DFT results

Task: estimate the r2SCAN result for HoGa3 in P63/mmc.
Answer: interband ε2 (3 eV) 14 and interband ε2 (5 eV) 7.0